Simulation summary

Compound, System, Functional, Remark, +2/+1 CTL referenced to the VBM of amorphous InGaZn4O7 [eV]
"Si substituting for Zn, with H added, near the a-Al2O3/a-InGaZn4O7 interface", at a depth of 2.6 Å in amorphous InGaZn4O7 from interface 1, HISS, one site in one model; a metastable level in HSE06; the glass itself may hold the carrier; the same calculation in HSE06 missed its lab check, 2.41